[DFT-r2SCAN] orthorhombic ordered In₀.₇₅Al₀.₂₅P₀.₅As₀.₅ (Cmm2): cell volume per atom = 25.6 Å³ per atom
[DFT-r2SCAN] orthorhombic SrPd₂Bi (Pmmn): cell volume per atom = 24.6 Å³ per atom
[DFT-r2SCAN] trigonal BaCu₂SnS₄ (P3₁21), sulfur-site selenium (site 1 of 2), sublattice concentration 1/12: lattice constant a = 6.408 angstrom, c = 15.78 angstrom, mean dopant–neighbour distance over the 3 closest atoms = 2.505 angstrom, change in cell volume per atom = 1.212 %
[PET-MAD-S 1.6 (machine-learned potential)] orthorhombic Ti₃B₃N (Cmcm): incompressibility = 201 GPa
[DFT-HSE06] orthorhombic Nb₂Tl₅S₄Cl₉ (Immm), thallium-site silicon (6-fold site), sublattice concentration 1/10: theoretical maximum gap around the Fermi energy = 1.528 eV, theoretical E_LUMO − E_HOMO = 1.528 eV, total spin moment ms of the cell = 1 μ_B, max. atomic spin moment ms = 0.432 μ_B
[B1WC] tetragonal ordered Cs₀.₂₅K₀.₂₅Na₀.₅MgBi (I4mm): theoretical Eg = 0.86 eV
[DFT (LDA)] In2Al4P5Sb (P3m1), neutral Cu interstitial, 36-atom cell, from the pure elements (remark: doubtful: it includes the strain energy of another functional's geometry): E_form = 1.36 eV
[DFT-r2SCAN] trigonal WAlN₂ (P3m1), (112̄0) facet, d_slab = 4.5 Å: average nearest-neighbor distance = 1.882 angstrom, extent of the slab's atomic coordinates along the surface normal = 3.596 angstrom, minimum distance between any two atoms = 1.789 angstrom
[DFT-PBEsol] tetragonal Nb₂Ni₉Cu (P4/mmm), copper-site cobalt, sublattice concentration 1/4: DOS within ~0.4 eV of EF = 0.625 states/eV per atom, spin polarisation in the vicinity of the Fermi level = -20.57 %, total spin moment ms of the cell = 3.736 μ_B, max. atomic spin moment ms = 1.954 μ_B
[DFT-r2SCAN] cubic In₄Cu₄Bi₃Sb (P4̄3m) (remark: doubtful): DOS within ~0.4 eV of EF = 0.489 states/eV per atom
[DFT-r2SCAN] body-centered cubic Sr, (111) facet, d_slab = 8.1 Å: average nearest-neighbor distance = 4.047 angstrom, extent of the slab's atomic coordinates along the surface normal = 6.730 angstrom, minimum distance between any two atoms = 3.910 angstrom
[DFT-r2SCAN] tetragonal Ti₃RuPd₄ (P4/mmm), palladium-site gold (next to 8 Pd, 1 Ru and 5 Ti), sublattice concentration 1/16: substitution energy = 0.22 eV
[DFT-PBEsol] IrPtGe4, (110) film, about 8 Å thick: work function φ = 4.83 eV
[DFT-r2SCAN] tetragonal Mg₃BN₃ (P4/mmm), boron-site cadmium, sublattice concentration 1/4 (remark: doubtful): total spin moment ms of the cell = 1 μ_B, max. atomic spin moment ms = 0.246 μ_B
[HSE12] monoclinic CoAg₃Cu₂ (C2/m), (100) facet, d_slab = 8.2 Å (remark: doubtful: it includes the strain energy of another functional's geometry): E_surf = 1.13 J/m^2
[DFT-r2SCAN] YAgSnTe3 (P21/m): cell volume per atom = 30.7 Å³ per atom
[DFT-r2SCAN] Sc6Se5S (C2/m), (010) surface, 17.1 Å film: average nearest-neighbor distance = 2.566 angstrom, extent of the slab's atomic coordinates along the surface normal = 15.60 angstrom, minimum distance between any two atoms = 2.420 angstrom
[DFT-HSE06] Heusler MnCo₂Si (Fm3̄m), silicon-site antimony, sublattice concentration 1/8 (remark: doubtful: it includes the strain energy of another functional's geometry): substitution energy = 1.04 eV
[DFT-r2SCAN] tetragonal MnFe₃N₄ (I4̄2m): lattice constant a = 4.197 angstrom, c = 8.434 angstrom
[DFT-r2SCAN] monoclinic LaAu₃Ge (Cm): DOS within ~0.2 eV of EF = 0.408 states/eV per atom
[SevenNet-0 (machine-learned potential)] monoclinic TiNiCu₂ (P2₁/m), (010) facet, d_slab = 3.8 Å: E_surf = 1.49 J/m^2
[PBEsol+DMFT] rhombohedral ordered Hf₀.₁₂₅Zr₀.₂₅Ti₀.₆₂₅N (R3m), nitrogen-site oxygen (site 6 of 8), doped with 12.5% oxygen: maximum PM-phase persistent d-shell moment = 0.156 μ_B, max. instantaneous d moment = 1.456 μ_B
[DFT-HSE06] monoclinic Ba₄Ag₂O (P2₁/m), (010) facet, d_slab = 11.7 Å: theoretical Eg = 0.00 eV
[DFT-PBEsol] tetragonal Ti₂FeCoSb₂ (I4̄2d), neutral iron on the cobalt site, 24-atom cell, μi = μi(pure element): E_form = 0.92 eV
[DFT-HSE06] Mg4Zn4S7Se (Pm), neutral Zn vacancy (site 4 of 4), 32-atom cell, from the pure elements: E_form = 4.66 eV
[HISS] tetragonal NiAl₅ (P4/mmm), (110) facet, d_slab = 3.9 Å: theoretical Eg = 0.00 eV
[DFT-HSE06] tetragonal ThRh₄B₄ (P4₂/nmc), thorium-site barium, sublattice concentration 1/4: substitution energy = 3.38 eV
[DFT (LDA)] trigonal Al₂Si₂P₃Br₃ (P31m), free-standing 2D crystal, 4-layer slab (remark: doubtful): electron affinity (EA) = 4.48 eV
[optB88-vdW] hexagonal RhZn₂Ga (P6₃/mmc), (0001) facet, d_slab = 7.9 Å: work function φ = 4.47 eV
[DFT-r2SCAN] hexagonal KZnSb (P6₃/mmc), (112̄0) facet, d_slab = 4.5 Å: electron affinity (EA) = 2.12 eV
[OFR2] monoclinic ordered Hf₀.₂₅Ti₀.₇₅O₂ (Cm), neutral vacancy on the oxygen sublattice (site 1 of 8), simulation box of 36 atoms (remark: doubtful: the moment doesn't fit the electron count, so bands are partly filled on this k-mesh): total spin moment ms of the cell = 0.730 μ_B, max. atomic spin moment ms = 0.220 μ_B
[HSE06+D3(BJ)] monoclinic In₂Ga₄Te₃Se₃ (Cm), free-standing 2D crystal, number of layers: 1 (remark: doubtful): E_vac − E_VBM = 5.81 eV